Simulation summary

Q: What does r2SCAN+rVV10 give for the reaction PH2* + H* → PH* + H2(g) (elimination from an adsorbed fragment; the group's H leaves with the other site's H) at two neighbouring rebonded atoms at a step's foot (Si-PH2 and Si-H) on otherwise H-covered Si(001)-(2×1) with SB steps (rebonded) (4.73 nm² cell) (remark: the saddle may be that of another motion)?
A: The zero-point energy difference between transition state and initial state is -0.15 eV.

Task: estimate the r2SCAN+rVV10 result for the reaction O-H* + SiMe3(OMe) + H2O → O-SiMe3* + MeOH + H2O (first ligand exchange) on hydroxylated α-cristobalite SiO$_2$(101) with 4.9 single silanols per nm² (1.63 nm² cell).
Answer: zero-point vibrational contribution to the activation energy out of the adsorbed precursor state 0.00 eV, ZPE(TS) − ZPE(separated reactants) 0.13 eV, zero-point correction to the co-adsorption energy of both molecules before reaction 0.13 eV and zero-point vibrational contribution to the energy of reaction, from isolated reactants to isolated products 0.02 eV